## BaMgSb (space group P4/nmm)
r2SCAN+rVV10 results
calculated energy band gap: 0.00 eV

## B2 Cu2 S5 Zn1 (space group P21)
HSE06 hybrid DFT results
calculated energy band gap: 1.91 eV

## NaAl3P2S2 (space group P-4m2)
r2SCANh results
calculated energy band gap: 2.98 eV

## Ra$_2$PaSbO$_6$ (space group R$\bar{3}$, rhombohedral)
HSE06 hybrid DFT results
calculated energy band gap: 3.22 eV

## Fe$_2$MnGa (space group Fm$\bar{3}$m, cubic)
GGA-PBE results
calculated energy band gap: 0.00 eV

## AuTeCl (space group P2$_1$/c, monoclinic)
HSE06 hybrid DFT results
calculated energy band gap: 1.44 eV

## BeAl2S4 (space group I-42m)
r2SCAN meta-GGA results
calculated energy band gap: 3.44 eV

## Be3(SO4)2Cl2 (space group C2221)
HSE06 hybrid DFT results
calculated energy band gap: 7.82 eV

## Cs4BiSbCl12 (space group P4/mmm)
r2SCAN+rVV10 results
calculated energy band gap: 0.61 eV

## CrBO$_3$ (space group R$\bar{3}$c, rhombohedral)
r2SCAN meta-GGA results
calculated energy band gap: 2.55 eV

## CaSiN$_2$ (space group P4$_1$2$_1$2, tetragonal)
HSE06 hybrid DFT results
calculated energy band gap: 4.36 eV
experiment: CaSiN2 (orthorhombic, Pbca): optical gap 4.16 eV (approximate value, diffuse reflection spectrum)

## Al$_2$Te$_3$ (space group Cc, monoclinic)
HSE06 hybrid DFT results
calculated energy band gap: 2.14 eV
experiment: Al2Te3 (hexagonal, P63mc): band gap 2.3 eV

## AgTe$_3$I (space group Pma2, orthorhombic)
HSE06 hybrid DFT results
calculated energy band gap: 1.36 eV

## HfBe$_2$C$_2$ (space group P$\bar{3}$m1, trigonal)
HSE06 hybrid DFT results
calculated energy band gap: 0.00 eV

## Ca4OCl6 (space group P63mc)
an optimally tuned hybrid results
calculated energy band gap: 7.99 eV

## Tc2FeBe3 (space group P63/mmc), no spin
r2SCAN meta-GGA results
calculated energy band gap: 0.00 eV

## K$_2$VAsO$_5$ (space group Pma2, orthorhombic)
GW (G0W0@HSE06) results
calculated energy band gap: 3.49 eV

## TlAlMo$_2$O$_8$ (space group P$\bar{3}$m1, trigonal)
HSE06 hybrid DFT results
calculated energy band gap: 5.25 eV

## BaPa$_2$O$_6$ (space group P$\bar{3}$m1, trigonal)
DD-r2SCANH with spin-orbit coupling results
calculated energy band gap: 5.33 eV

## K$_3$Cr$_4$F$_{12}$ (space group R$\bar{3}$, rhombohedral)
HSE06+D3 results
calculated energy band gap: 3.15 eV

## Rb$_2$Au$_2$Sb (space group P$\bar{3}$m1, trigonal)
HSE06 hybrid DFT results
calculated energy band gap: 1.80 eV

## Tl2Te3 (space group Immm)
HSE06 hybrid DFT results
calculated energy band gap: 0.05 eV
experiment: Tl2Te3 (C2/c): band gap 0.7 eV

## PtRh$_2$O$_4$ (space group P4$_2$/mmc, tetragonal)
r2SCAN meta-GGA results
calculated energy band gap: 0.00 eV

## NaGdTe$_2$ (space group R$\bar{3}$m, rhombohedral)
r2SCAN+rVV10 results
calculated energy band gap: 1.51 eV

## Bi$_2$Mn$_5$O$_{12}$ (space group R$\bar{3}$, rhombohedral)
r2SCAN meta-GGA results
calculated energy band gap: 0.94 eV

## CsCuO (space group Cmcm, orthorhombic)
an optimally tuned hybrid with spin-orbit coupling results
calculated energy band gap: 3.31 eV

## BaAg$_2$PbS$_4$ (space group I222, orthorhombic)
HSE06 hybrid DFT results
calculated energy band gap: 0.60 eV

## Zr$_2$CoH$_5$ (space group I4cm, tetragonal)
HSE06 hybrid DFT results
calculated energy band gap: 0.00 eV

## Ca$_2$CuZn$_2$P$_3$ (space group P6$_3$/mmc, hexagonal)
HSEsol results
calculated energy band gap: 0.85 eV

## (C4H4N2)(I2) (space group P-1)
r2SCAN+D4 results
calculated energy band gap: 2.32 eV

## SrSeO4 (space group Cmcm)
HSE06 hybrid DFT results
calculated energy band gap: 5.98 eV

## BaCuS2 (space group P21/c)
r2SCAN meta-GGA results
calculated energy band gap: 1.67 eV